Computed values

According to HSE06, the (100) surface of HfAu4Ga [Cmmm] (9.8 Å film) (remark: doubtful: it includes the strain energy of another functional's geometry) has a surface energy of 1.05 J/m2.

According to r²SCAN+SOC, the (11-20) surface of Ti2VMoC4 [R3m] (6.0 Å film) (remark: doubtful: it includes the strain energy of another functional's geometry) has a surface energy of 3.18 J/m2.

At the r2SCAN level, the (100) surface of MgMnSi [P4/nmm] (9.5 Å film) (remark: doubtful) shows a surface energy of 1.37 J/m2.

According to SG4, a (100)-oriented surface of BiAgRb2Cl6 [I4/m, no. 87] (3.7 Å slab) (remark: doubtful: it includes the strain energy of another functional's geometry) has a surface energy of 0.20 J/m2.

According to r2SCAN, the (100) surface of In4GaAs2Sb3 [Imm2] (4.4 Å film) has a surface energy of 0.39 J/m2.

At the EAM (force field) level, a (100)-oriented surface of AlCu2Ni [I-4m2, no. 119] (3.6 Å slab) shows a surface energy of 1.51 J/m2.

At the vdW-DF-C09 level, the (010) surface of CaAu2Zn5 [Immm] (11.1 Å film) (remark: doubtful: it includes the strain energy of another functional's geometry) shows a surface energy of 1.41 J/m2.

According to PBEsol, the (110) surface of CaRhN [P4/mmm] (12.6 Å film) has a surface energy of 0.84 J/m2.